Crystal & Method & Remark & Result \\
\hline
gas-phase abstraction Mo((CH3)3CN)2Cl2 + CH3 → Mo((CH3)3CN)2Cl + CH3Cl & ωB97M-V//ωB97X-D3(BJ) & this method missed its lab check on transition metals' reaction enthalpies & reaction enthalpy at 298 K 45.7 kJ/mol; Gibbs energy of reaction at 100 °C and 1 bar 37.5 kJ/mol; Gibbs energy of reaction at 200 °C and 1 bar 35.5 kJ/mol; Gibbs energy of reaction at 300 °C and 1 bar 33.9 kJ/mol; Gibbs energy of reaction at 400 °C and 1 bar 32.4 kJ/mol \\
gas-phase formation of VCl$_{3}$I and HCl from VCl$_{4}$ and HI by protonolysis & PBE0-D3(BJ)//ωB97X-D3(BJ) & the same calculation in ωB97M-V missed its lab check on transition metals' reaction enthalpies & reaction enthalpy at 298 K -1.1 kJ/mol \\
the gas-phase insertion WH2Cp2 + GeH2 → WH(GeH3)Cp2 & PBE0-D3(BJ)//ωB97X-D3(BJ) & the same calculation in ωB97M-V missed its lab check on transition metals' reaction enthalpies & reaction enthalpy at 298 K -214.8 kJ/mol \\
gas-phase formation of InH$_{3}$ and AlH$_{2}$Cl from InH$_{2}$Cl and AlH$_{3}$ via ligand exchange & CCSD(T)//ωB97X-D3(BJ) & not checked against measurements & reaction enthalpy at 298 K -37.1 kJ/mol \\